Computed values

## orthorhombic Ti10Ga3Sb3(151) slab (Fmm2)
r²SCAN results
surface energy: 1.70 J/m2